Calculated properties

formula; method; remark; intramolecular N–H bond length of the adsorbed species [Å]
Hf(NH)Br adsorbed on HfN(100) exposing both Hf and N atoms; rev-vdW-DF2; the program warned about an electronic state; 1.02
Ti(NH)Br adsorbed on TiN(100) exposing both N and Ti atoms; rev-vdW-DF2; -; 1.02